Computed values

manganese selenophosphate (R3̄) by r²SCAN+rVV10 => elastic constant (C11) 95.5 GPa, elastic constant (C12) 29.5 GPa, elastic constant (C13) 8.6 GPa, elastic constant (C33) 30.3 GPa, elastic constant (C44) 8.9 GPa, elastic constant (C14) -0.2 GPa
EuYRh2B2N2 (P4mm) by r2SCAN => colour CIELAB (L*) 72, colour CIELAB (a*) -5, colour CIELAB (b*) 7, colour CIELAB (C*) 8
rutile hafnium(IV) oxide by r2SCAN => electron density of states mass 0.86 m_e, effective density of conduction states at 300 K 2e+19 per cm³, distance to the next conduction band 0.12 eV, hole mass 2.1 m_e, hole density of states mass 2.1 m_e, effective density of valence states at 300 K 7.4e+19 per cm³
Ag₆Te₂Se (C2/c) by r²SCAN+rVV10 => states at the Fermi level per eV per atom of its element (Ag 4d) 0.004, states at the Fermi level per eV per atom of its element (Te 5s) 0.001, states at the Fermi level per eV per atom of its element (Te 5p) 0.041, states at the Fermi level per eV per atom of its element (Se 4p) 0.017
La₅Ni₂Al₃ (Cmcm) by r2SCAN => elastic constant (C44) 31.7 GPa, elastic constant (C55) 24.7 GPa, elastic constant (C66) 8.0 GPa
Rb₃Ce₂NpS₆ (C2/m) by r²SCAN+rVV10 => electron density of states mass 0.96 m_e, effective density of conduction states at 300 K 2.4e+19 per cm³, distance to the next conduction band of its spin 0.15 eV, distance to the conduction bottom of the other spin 0.26 eV, hole density of states mass 16 m_e, effective density of valence states at 300 K 1.6e+21 per cm³
La₃InTe₆ (Cmc2₁) by r²SCAN+rVV10 shifted to the HSE06 gap => refractive index at long wavelengths 2.90, electronic permittivity 8.41, refractive index at 589 nm 3.52, birefringence at long wavelengths 0.101, birefringence at 589 nm 0.245, onset of direct absorption at 1 per μm 1.80 eV
MgOsO₄ (Cmmm) by r2SCAN => field gradient Vzz (Mg) -1.93 ×10²¹ V/m², field gradient's asymmetry (Mg) 0.18, quadrupole coupling size (Mg) 9.29 MHz, highest NQR line (Mg) 2.77 MHz
Rb₂Cu₂ThS₄ (C2/m) by r2SCAN => mean Bader charge (Rb) 0.81 e, mean Bader charge (Cu) 0.45 e, mean Bader charge (Th) 2.30 e, mean Bader charge (S) -1.21 e
Na3Pu3SnSe8 (R-3m) by r²SCAN+rVV10 => states at the Fermi level per eV per atom of its element (Pu 6d) 0.073, states at the Fermi level per eV per atom of its element (Pu 5f) 1.84, states at the Fermi level per eV per atom of its element (Sn 5s) 0.19, states at the Fermi level per eV per atom of its element (Sn 5p) 0.012, states at the Fermi level per eV per atom of its element (Se 4p) 0.048
KNa₂IrN₂ (Pnnm) by r²SCAN+SOC => valence spin splitting 0.00 meV, valence spin splitting coefficient α 0.00 eV Å, conduction spin splitting 0.00 meV, conduction spin splitting coefficient α 0.00 eV Å
YPt₂Ga₂ (I4/mmm) by r2SCAN => plasma frequency 6.21 eV, rms Fermi velocity 7.46 ×10⁵ m/s, resistivity times mean free path 9.97 ×10⁻¹⁶ Ω m², lowest plasma frequency 5.23 eV, highest plasma frequency 6.64 eV, resistivity times mean free path along best axis 8.43 ×10⁻¹⁶ Ω m²